DFT results

Q: What does ωB97X-D3(BJ) give for the SiH₃N(CH₃)₂···HCl precursor complex on the gas-phase protolysis pathway to SiH₃Cl + HN(CH₃)₂ (singlet spin state)?
A: The d(Si–N) for the bond broken by the reaction is 1.75 angstrom, the Mayer bond order of the reaction's scissile Si–N bond is 0.99, the d(H–Cl) for the bond broken by the reaction is 1.35 angstrom, the Mayer bond order of the reaction's scissile H–Cl bond is 0.85, the separation of the silicon and chlorine atoms between which the reaction forms a bond is 3.91 angstrom and the Mayer bond index of the Si-Cl bond that the reaction creates is 0.02.

Q: What does ωB97X-D3(BJ) give for the reactant complex of the gas-phase reaction Si(CH3)2(N(CH3)2)2 + cyclo[NHSiH2NHSiH2] → Si(CH3)2(N(CH3)2)(NHSiH2NHSiH2N(CH3)2) (singlet; second reactant: a molecular model of a silazane ring of two Si; surface modeled: silicon nitride)?
A: The r(Si–N) for the longer of the bonds formed in the reaction is 3.32 angstrom and the bond order from Mayer analysis of the longer Si–N bond formed on going from reactants to products is 0.04.

Task: estimate the B3LYP-D4/C-PCM result for TS1 for cleavage of the Si–N bond of Si(NHSiH₃)₂(OH)–NHSiH₃ (silicon nitride cluster model) by aqueous H₂SO₄ (3 further explicit waters, etchant at 1 mol/L, its parts already together, associative path; at this point: Si-O forms).
Answer: Si(central)–N(leaving) bond length 1.708 angstrom, imaginary frequency magnitude 71 cm^-1, length of the forming Si–O bond 2.279 angstrom and angle of the bond being formed to the leaving-group bond 84 degrees

Q: What does B3LYP-D4/C-PCM give for the fifth intermediate in the aqueous cleavage of the Si-N bond of Si(NH2)2F-NHSiH3 (a cluster model of silicon nitride) by H2F3⁻ (3 further explicit waters, etchant at 1 mol/L, associative path; at this point: adduct)?
A: The Si(central)–N(leaving) bond length is 1.963 angstrom, the length of the new Si-O bond is 1.704 angstrom and the bond angle between the newly attached and departing groups is 92 degrees.

Task: estimate the B3LYP-D4/C-PCM result for the intermediate in the aqueous cleavage of the Si-N bond of SiH(OH)2-NHSiH3 (a cluster model of silicon nitride) by HF with H3O⁺ (3 further explicit waters, etchant at 1 mol/L, its parts already together, associative path; at this point: adduct).
Answer: Si(central)–N(leaving) bond length 2.013 angstrom, length of the new Si-F bond 1.702 angstrom and bond angle between the newly attached and departing groups 180 degrees

Task: estimate the B3LYP-D4/C-PCM result for the fourth intermediate in the aqueous cleavage of the Si-N bond of Si(NH2)2F-NHSiH3 (a cluster model of silicon nitride) by acid hydrolysis with H3O⁺ (2 further explicit waters, etchant at 1 mol/L, associative path; at this point: adduct).
Answer: Si(central)–N(leaving) bond length 1.970 angstrom

Q: What does ωB97X-D3(BJ) give for gaseous Si(NMe2)(OMe)2⁺ (singlet, cation of: (dimethylamido)dimethoxosilicon)?
A: The Si–N separation is 1.638 angstrom, the Si(center)–O(ligand) distance is 1.564 angstrom, the smallest nitrogen–silicon–oxygen angle is 117 degrees, the ∠(N–Si–O)_max is 125 degrees and the O–Si–O angle is 117 degrees.

Q: What does B3LYP-D4/C-PCM give for Si(SiH₃)(NH₂)₂–NHSiH₃ in aqueous solution (before reaction begins at the bond denoted by the dash)?
A: The Si(central)–N(leaving) bond length is 1.729 angstrom.

Q: What does B3LYP-D4/C-PCM give for the first transition state in the aqueous cleavage of the Si-N bond of SiF3-N(SiH3)2 (a cluster model of silicon nitride) by HF2⁻ with NH4⁺ (3 further explicit waters, etchant at 1 mol/L, its parts already together, associative path; at this point: Si-F forms)?
A: The Si(central)–N(leaving) bond length is 1.685 angstrom, the imaginary frequency magnitude is 90 cm^-1, the length of the forming Si–F bond is 2.444 angstrom and the angle of the bond being formed to the leaving-group bond is 82 degrees.

Q: What does B3LYP-D4/C-PCM give for the third transition structure along the Si–N scission pathway for the aqueous reaction of HF with silicon nitride modeled as a Si(NH₂)₃-NHSi(NH₂)₃ cluster (3 further explicit waters, etchant at 1 mol/L, associative path; at this point: H transfer)?
A: The Si(central)–N(leaving) bond length is 1.903 angstrom and the imaginary frequency magnitude is 1025 cm^-1.

Q: What does B3LYP-D4/C-PCM give for the third intermediate in the aqueous cleavage of the Si-N bond of Si(NH2)2(OH)-NHSiH3 (a cluster model of silicon nitride) by NH3 (3 further explicit waters, etchant at 1 mol/L, associative path; at this point: adduct)?
A: The Si(central)–N(leaving) bond length is 2.053 angstrom.

Q: What does B3LYP-D4/C-PCM give for the second transition state in the aqueous cleavage of the Si-N bond of SiCl(OH)2-NHSiH3 (a cluster model of nitride with leftover Cl) by F⁻ (3 further explicit waters, etchant at 1 mol/L, associative path; at this point: Si-N breaks and 2 H transfers)?
A: The Si(central)–N(leaving) bond length is 1.949 angstrom and the imaginary frequency magnitude is 726 cm^-1.

Task: estimate the ωB97X-D3(BJ) result for the reactant complex of the gas-phase reaction Si(CH3)3(NHSi(CH3)3) + Si(OH)2(OSiH3)2 → Si(CH3)3(OSi(OH)(OSiH3)2) + Si(CH3)3(NH2) (singlet; second reactant: a molecular model of a geminal silanol; surface modeled: silica).
Answer: d(Si–N) for the bond broken by the reaction 1.75 angstrom, Mayer bond order of the reaction's scissile Si–N bond 0.99, d(H–O) for the bond broken by the reaction 0.99 angstrom, Mayer bond order of the reaction's scissile H–O bond 0.84, separation of the silicon and oxygen atoms between which the reaction forms a bond 3.64 angstrom and Mayer bond index of the Si-O bond that the reaction creates 0.00

Q: What does B3LYP-D4/C-PCM give for the second intermediate in the aqueous cleavage of the Si-N bond of Si(OH)2-NH in the ring Si(OH)2NH(SiH2NH)2 (a cluster model of silicon nitride) by water (helped by H3PO4) (3 further explicit waters, etchant at 1 mol/L, associative path; at this point: adduct)?
A: The Si(central)–N(leaving) bond length is 1.737 angstrom.

Q: What does B3LYP-D4/C-PCM give for the first transition state in the aqueous cleavage of the Si-N bond of Si(NH2)2-NH in the ring Si(NH2)2NH(SiH2NH) (a cluster model of silicon nitride) by HF (3 further explicit waters, etchant at 1 mol/L, associative path; at this point: Si-F forms)?
A: The Si(central)–N(leaving) bond length is 1.725 angstrom, the imaginary frequency magnitude is 99 cm^-1, the length of the forming Si–F bond is 2.677 angstrom and the angle of the bond being formed to the leaving-group bond is 166 degrees.

Q: What does B3LYP-D4/C-PCM give for the third transition state in the aqueous cleavage of the Si-N bond of Si(NH2)2F-NHSiH3 (a cluster model of silicon nitride) by HF with HCl (3 further explicit waters, etchant at 1 mol/L, its parts already together, associative path; at this point: Si-O forms)?
A: The Si(central)–N(leaving) bond length is 1.886 angstrom, the imaginary frequency magnitude is 72 cm^-1, the length of the forming Si–O bond is 2.725 angstrom and the angle of the bond being formed to the leaving-group bond is 75 degrees.